Simulation summary

Si2N2O in Cmc21, N on O's site next to N on O's site, charge +1, spin 1/2, about Cs symmetry, nucleus: Si with 1 O at 1.62 Å and 3 N at 1.72 to 1.75 Å, 5.59 Å from the atom with the most spin, mean of 2 alike / r2SCAN on HSE06 geometries / net spin on the atom (in its Voronoi cell) 0.001 electrons
hafnium zirconium oxide (HfZrO4) in Pc, monoclinic, W on the Hf site paired with La on the Hf site (W_Hf–La_Hf), polar orthorhombic phase, Hf and Zr in alternate (001) planes, charge -1, spin 1, about C1 symmetry, nucleus: Zr with 7 O at 2.01 to 2.34 Å, 3.44 Å from the atom with the most spin / PBEsol on HSE06 geometries / net spin on the atom (in its Voronoi cell) 0.025 electrons
rutile SnO2 in P42/mnm, tetragonal, interstitial H paired with In on the Sn site (H_i–In_Sn), charge +1, spin 1/2, about C1 symmetry, nucleus: Sn with 6 O at 2.05 to 2.08 Å, 4.8 Å from the atom with the most spin / r2SCAN on HSE06 geometries / net spin on the atom (in its Voronoi cell) 0.000 electrons
hexagonal La2O3 in P-3m1, Co on La's site, charge +3, spin 5/2, about Cs symmetry, nucleus: La with 7 O at 2.32 to 2.75 Å, 3.4 Å from the atom with the most spin, mean of 2 alike / DD-PBE0 on HSE06 geometries (remark: a lower, rearranged state exists) / net spin on the atom (in its Voronoi cell) 0.000 electrons
cubic Y2O3, Hf on the Y site paired with Hf on the Y site (Hf_Y–Hf_Y), charge -1, spin 1/2, on the Y site with 6 O at a mean 2.28 Å and the Y site with 6 O at a mean 2.28 Å, about C1 symmetry, nucleus: Hf with 6 O at 2.01 to 2.20 Å, part of the defect, 3.45 Å from the atom with the most spin / HSE / net spin on the atom (in its Voronoi cell) 0.002 electrons / net d spin on the atom (in its PAW sphere) 0.001 electrons
zinc-blende SiGe in F-43m, Y on Si's site, an ordered alloy, charge 0, spin 1/2, about Cs symmetry, nucleus: Ge with 4 Si at 2.39 to 2.42 Å, 3.19 Å from the atom with the most spin, mean of 2 alike / HSE (remark: sensitive to the k-mesh) / net spin on the atom (in its Voronoi cell) 0.022 electrons / net s spin on the atom (in its PAW sphere) 0.003 electrons / net p spin on the atom (in its PAW sphere) 0.005 electrons / net d spin on the atom (in its PAW sphere) 0.005 electrons
hexagonal GaN, Sc on the Ga site paired with Fe on the Ga site (Sc_Ga–Fe_Ga), charge +1, spin 2, about C1 symmetry, nucleus: Sc with 4 N at 2.04 to 2.13 Å, part of the defect, 3.2 Å from the atom with the most spin / PBEsol on HSE06 geometries / net spin on the atom (in its Voronoi cell) 0.013 electrons
HfSiO4 in I41/amd, tetragonal, vacancy on the O sublattice paired with Ti on the Hf site (V_O–Ti_Hf), charge +1, spin 1/2, about Cs symmetry, nucleus: O with 1 Si at 1.62 Å, 1 Ti at 2.02 Å and 1 Hf at 2.20 Å, 2.02 Å from the atom with the most spin / r2SCAN on HSE06 geometries / net spin on the atom (in its Voronoi cell) 0.014 electrons
baddeleyite-type HfO2, Sr on the Hf site paired with F on the O site (Sr_Hf–F_O), charge 0, spin 1/2, on the O site with 3 Hf at a mean 2.08 Å, about C1 symmetry, nucleus: Hf with 7 O at 1.97 to 2.32 Å, 2.1 Å from the atom with the most spin / r2SCAN on HSE06 geometries (remark: this charge is never the stable one) / net spin on the atom (in its Voronoi cell) -0.011 electrons
beta-SiC, Au on the Si site (Au_Si), 3C polytype, charge 0, spin 3/2, about Td symmetry, nucleus: Si with 4 C at 1.85 to 1.89 Å, 3.12 Å from the atom with the most spin, mean of 12 alike / DD-PBE0 on HSE06 geometries / net spin on the atom (in its Voronoi cell) 0.018 electrons
baddeleyite (ZrO2), vacancy on the O sublattice paired with Nb on the Zr site (V_O–Nb_Zr), charge -1, spin 1, on the O site with 4 Zr at a mean 2.21 Å, about C1 symmetry, nucleus: Zr with 7 O at 2.05 to 2.29 Å, 3.43 Å from the atom with the most spin / r2SCAN on HSE06 geometries / net spin on the atom (in its Voronoi cell) 0.014 electrons
wurtzite AlN in P63mc, Ni on Al's site, charge -2, spin 1/2, about Cs symmetry, nucleus: Ni with 4 N at 2.06 to 2.18 Å, part of the defect and with the most spin / HSE / net spin on the atom (in its Voronoi cell) 0.977 electrons / net s spin on the atom (in its PAW sphere) 0.006 electrons / net p spin on the atom (in its PAW sphere) 0.007 electrons / net d spin on the atom (in its PAW sphere) 0.943 electrons
zinc-blende InP in F-43m, B on In's site next to interstitial H, charge 0, spin 1/2, about C3v symmetry, nucleus: P with 1 H at 1.94 Å and 3 In at 2.54 Å, with the most spin / HSE (remark: this charge is never the stable one) / net spin on the atom (in its Voronoi cell) 0.536 electrons / net s spin on the atom (in its PAW sphere) 0.027 electrons / net p spin on the atom (in its PAW sphere) 0.310 electrons / net d spin on the atom (in its PAW sphere) -0.001 electrons
diamond-cubic Ge in Fd-3m, cubic, vacancy paired with Sb at a substitutional site (V_Ge–Sb_Ge), at the measured lattice, charge -1, spin 1, about C3v symmetry, nucleus: Ge with 3 Ge at 2.48 to 2.50 Å, with the most spin, mean of 3 alike / PBEsol on HSE06 geometries (remark: the ground state is unsure; probably depends on the cell's size) / net spin on the atom (in its Voronoi cell) 0.154 electrons
diamond cubic Si in Fd-3m, cubic, Zn at a substitutional site paired with Pt at a substitutional site (Zn_Si–Pt_Si), charge -1, spin 1/2, about Cs symmetry, nucleus: Si with 1 Pt at 2.32 Å and 3 Si at 2.35 to 2.39 Å, 2.32 Å from the atom with the most spin, mean of 2 alike / PBEsol on HSE06 geometries (remark: sensitive to the k-mesh) / net spin on the atom (in its Voronoi cell) 0.028 electrons
quartz (SiO2) in P3221, trigonal, Sn on the Si site paired with Ga on the Si site (Sn_Si–Ga_Si), charge 0, spin 1/2, about C1 symmetry, nucleus: Si with 4 O at 1.60 to 1.62 Å, 4.68 Å from the atom with the most spin / PBEsol on HSE06 geometries / net spin on the atom (in its Voronoi cell) 0.000 electrons
rock salt MgO, Zn on the Mg site (Zn_Mg), charge +1, spin 1/2, about D2h symmetry, nucleus: Zn with 6 O at 2.02 to 2.13 Å, part of the defect, 2.02 Å from the atom with the most spin / r2SCAN on HSE06 geometries / net spin on the atom (in its Voronoi cell) 0.122 electrons
beta-Si3N4 in P63/m, interstitial Rh, charge +2, spin 1/2, about Ci symmetry, nucleus: Rh with 6 N at 2.29 to 2.49 Å, part of the defect and with the most spin / PBEsol on HSE06 geometries / net spin on the atom (in its Voronoi cell) 0.691 electrons
zinc-blende GaAs in F-43m, O on As's site next to Si on Ga's site, charge -1, spin 1/2, about Cs symmetry, nucleus: Ga with 3 As at 2.53 to 2.69 Å and 1 Ga at 2.84 Å, with the most spin, mean of 2 alike / HSE (remark: this charge is never the stable one) / net spin on the atom (in its Voronoi cell) 0.191 electrons / net s spin on the atom (in its PAW sphere) 0.159 electrons / net p spin on the atom (in its PAW sphere) 0.031 electrons
C in Fd-3m, cubic, Ag at a substitutional site (Ag_C), charge +1, spin 1, about C3v symmetry, nucleus: Ag with 12 C at 1.89 to 2.59 Å, part of the defect, 1.89 Å from the atom with the most spin / DD-PBE0 on HSE06 geometries / net spin on the atom (in its Voronoi cell) 0.308 electrons
zinc-blende GaP in F-43m, Cd on Ga's site next to a vacancy of P, charge +1, spin 1/2, about Cs symmetry, nucleus: P with 4 Ga at 2.36 Å, 5.79 Å from the atom with the most spin, mean of 2 alike / HSE (remark: this charge is never the stable one) / net spin on the atom (in its Voronoi cell) 0.004 electrons / net s spin on the atom (in its PAW sphere) 0.001 electrons / net p spin on the atom (in its PAW sphere) 0.002 electrons
α-Al2O3 in R-3c, rhombohedral, Mo on the Al site (Mo_Al), charge 0, spin 3/2, about C3 symmetry, nucleus: Mo with 6 O at 2.03 to 2.08 Å, part of the defect and with the most spin / DD-PBE0 on HSE06 geometries / net spin on the atom (in its Voronoi cell) 2.398 electrons